Simulation summary

ordered GaTe$_{0.25}$Se$_{0.75}$ [Cm], uniaxial [010] strain of +2.4%, laterally clamped by r²SCAN+D3(BJ) → hole effective mass (harmonic mean over directions) 0.305 m₀, total energy per atom referenced to zero strain 4.034 meV per atom, uniaxial tensile stress (negative in compression) 2.127 GPa
wolframite-type zinc tungsten oxide by r²SCAN (remark: doubtful) → hole effective mass (harmonic mean over directions) 1.614 m₀
TiSiO4 [I41/a] by r²SCAN (remark: doubtful) → hole effective mass (harmonic mean over directions) 1.503 m₀
C$_{4}$H$_{8}$N$_{2}$O$_{2}$Se [P$\bar{1}$], under biaxial strain of -1% in the (010) plane by HSE06+D3 (remark: doubtful: the cell may not be fully relaxed) → hole effective mass (harmonic mean over directions) 3.573 m₀
Hf$_{2}$ZrSnS$_{8}$ [P1] by r²SCAN+D3(BJ) → hole effective mass (harmonic mean over directions) 0.868 m₀
Li$_{2}$InScSSe$_{3}$ [P1], at the lattice parameters of Li$_{2}$InAlSSe$_{3}$ by r²SCAN (remark: doubtful) → hole effective mass (harmonic mean over directions) 1.022 m₀
ordered KTa$_{0.5}$Nb$_{0.5}$O$_{3}$ [Cm], under uniaxial strain of -1% in the [001] direction by HSE06 (remark: doubtful) → hole effective mass (harmonic mean over directions) 1.498 m₀
Cu$_{2}$TiSe$_{2}$Te [Imm2] by r²SCAN (remark: doubtful) → hole effective mass (harmonic mean over directions) 0.660 m₀